Crystal	Space group	System	expt.	Functional	Remark	Result
tetragonal intermetallic Ag8Ni	I4/mmm, tetragonal	cell parameters taken from Pt8Ni	-	PBEsol	-	DOS within ~0.2 eV of E_F 0.308 states/eV per atom
monoclinic intermetallic Ti3Co2Ni	C2/c, monoclinic	-2.25% strain applied along the [001] axis	-	vdW-DF	-	computed E_gap 0.00 eV
rhombohedral InGaSc5Sb7 (indium gallium scandium antimonide)	R3m, rhombohedral	-	-	r2SCAN	-	formation energy from the elements -0.50 eV atom⁻¹
Pd2Zn3	P-3m1	+2% biaxial strain in the (0001) plane	-	LDA (VWN)	-	DOS within ~0.2 eV of E_F 0.364 states/eV per atom
In5Ga3Te4Se4	P3m1	-0.5% biaxial strain in the (0001) plane	-	HSE06+D3	-	strain perpendicular to the (0001) plane 1.183 %
Heusler TiRu2Al	Fm-3m	-	-	RPA@r2SCAN	-	formation energy from the elements -0.75 eV atom⁻¹
MoTe2	P21/m	+1.12% shear strain between [001] and [010]	-	r2SCAN+D3(BJ)	-	DOS within ~0.4 eV of E_F 0.302 states/eV per atom; strain energy per atom 0.247 meV per atom; shear stress 0.280 GPa
rhombohedral Nb3Mo3PbGe (niobium molybdenum lead germanide)	R3, rhombohedral	-	-	WC	-	DOS within ~0.2 eV of E_F 0.456 states/eV per atom
InGa5N3As3	Pmm2	-	-	PBEsol	-	formation energy from the elements -0.20 eV atom⁻¹
trigonal PbWS2Se2	P-3m1, trigonal	-	-	TM	-	computed E_gap 0.00 eV
hexagonal BaMnCO3F2	P63/m, hexagonal	AFM, alternating (0001) planes	-	LDA+U	-	maximum site-projected spin moment 4.502 μ_B
LiSc4Ru2	R-3m	-	-	HISS	without LO-TO splitting	ω_max(Γ) 423 cm⁻¹
Cd2Mg3S3Se2	Imm2	-1.6% biaxial strain in the (010) plane	-	HSE06	-	computed minimum direct energy gap 2.775 eV
tetragonal LuSc2ZnN (lutetium scandium zinc nitride)	P4/mmm, tetragonal	-	-	PBEsol	-	volume 17.4 A^3/atom
tetragonal ScSi2 (scandium silicide)	I4/mmm, tetragonal	-	-	r2SCAN-L	-	DOS within ~0.2 eV of E_F 0.937 states/eV per atom; ⟨v_F⟩ 4.135 10⁵ m/s; ΔE relative to Cmcm 272.4 meV per atom
Co2Pt3	R-3m	on the lattice of Ir2Pt3	-	PBEsol	-	DOS within ~0.2 eV of E_F 1.284 states/eV per atom; near-E_F spin polarization -37.27 %; maximum site-projected spin moment 1.892 μ_B
orthorhombic AsS	Cmc21, orthorhombic	-	AsS (β, realgar): formation enthalpy = -31 kJ/mol (298.15 K)	rev-vdW-DF2	-	formation energy from the elements 0.02 eV atom⁻¹
tetragonal intermetallic Ti3MoAl2	P4/mmm, tetragonal	at 2 GPa	-	TM	-	DOS within ~0.2 eV of E_F 0.659 states/eV per atom
Hf5S6Te4	P3m1	+0.75% biaxial strain in the (0001) plane	-	HSE06+D3(BJ)	-	computed minimum direct energy gap 0.738 eV
tetragonal Pb2RuTaO6 (lead ruthenium tantalum oxide)	P4/mmm, tetragonal	at 10 GPa	-	HSEsol	-	computed E_gap 0.00 eV
Ti2RhAl5	C2/m	-	-	PBEsol	-	lowest ω_opt(Γ) (< 0 if imaginary) -61.86 cm⁻¹
rhombohedral RuGaCl6 (ruthenium gallium chloride)	R-3, rhombohedral	-	-	PBEsol+DMFT	-	largest long-lived d-shell local moment in the paramagnetic state 0.898 μ_B; highest instantaneous on-site magnetic moment of the d electrons 1.464 μ_B
tetragonal HfNi4Zn2Ge (hafnium nickel zinc germanide)	P4/mmm, tetragonal	-	-	AM05	-	formation energy from the elements -0.36 eV atom⁻¹
orthorhombic intermetallic Fe14AlPb	Cmmm, orthorhombic	cell parameters taken from Fe14AlGe	-	r2SCAN	-	DOS within ~0.4 eV of E_F 0.604 states/eV per atom; near-E_F spin polarization -39.78 %; maximum site-projected spin moment 2.836 μ_B